Simulation summary

According to DFT (PBE), tetragonal Ba2Sc2MnO6 (I4/mmm) has a maximum local spin moment of 3.417 μB.